Relaxed structures from a DFT study of a free-standing 1.78 nm thick (10-10) film of Ti (P63/mmc); 14 atomic layers, both faces Ti-terminated and cut 0.85 Å above the next layer

They can include metastable forms, forms that only their symmetry keeps from distorting, and reference structures, such as a clean host or a free molecule. Many lattices were held, and may come from another functional.

A film (14 Ti atoms), relaxed in PBEsol:
14
Lattice="2.9357 0 0 0 4.6383 0 0 0 31.1" pbc="T T F"
Ti 1.468 1.16 7.797
Ti 0 3.479 8.562
Ti 0 1.16 10.165
Ti 1.468 3.479 10.979
Ti 1.468 1.16 12.661
Ti 0 3.479 13.461
Ti 0 1.16 15.151
Ti 1.468 3.479 15.949
Ti 1.468 1.16 17.639
Ti 0 3.479 18.439
Ti 0 1.16 20.121
Ti 1.468 3.479 20.935
Ti 1.468 1.16 22.538
Ti 0 3.479 23.303

A film (14 Ti atoms), relaxed in r2SCAN:
14
Lattice="2.9357 0 0 0 4.6383 0 0 0 31.1" pbc="T T F"
Ti 1.468 1.16 7.582
Ti 0 3.479 8.403
Ti 0 1.16 10.033
Ti 1.468 3.479 10.891
Ti 1.468 1.16 12.573
Ti 0 3.479 13.428
Ti 0 1.16 15.123
Ti 1.468 3.479 15.977
Ti 1.468 1.16 17.672
Ti 0 3.479 18.527
Ti 0 1.16 20.209
Ti 1.468 3.479 21.067
Ti 1.468 1.16 22.697
Ti 0 3.479 23.518

A film (14 Ti atoms, net moment 3.3 μB), relaxed in r2SCAN:
14
Lattice="2.9357 0 0 0 4.6383 0 0 0 31.1" pbc="T T F"
Ti 1.468 1.16 7.591
Ti 0 3.479 8.398
Ti 0 1.16 10.016
Ti 1.468 3.479 10.89
Ti 1.468 1.16 12.571
Ti 0 3.479 13.431
Ti 0 1.16 15.122
Ti 1.468 3.479 15.978
Ti 1.468 1.16 17.669
Ti 0 3.479 18.529
Ti 0 1.16 20.21
Ti 1.468 3.479 21.084
Ti 1.468 1.16 22.702
Ti 0 3.479 23.509
